MnFePtGa(110) (space group F-43m, #216), t_film = 4.2 Å; PBEsol; density of electronic states g(E) within roughly 0.2 eV on either side of the Fermi level 1.330 states/eV per atom; electron spin polarization in an energy window around EF -66.16 %; max. atomic spin moment ms 4.017 μ_B